ordered Ba₀.₅Sr₀.₅AlF₅ [C2, no. 5], in the unit cell of BaSrGa₂F₁₀ | HSE06 (remark: doubtful) | m_h* (harmonic average over directions) 7.651 mₑ
ordered WS₀.₅Se₁.₅ [P3m1, no. 156] | r2SCAN+D3(BJ) | elastic stiffness c33 54.82 GPa | elastic stiffness c44 17.64 GPa | Poisson's ratio from the Hill-averaged bulk and shear moduli 0.207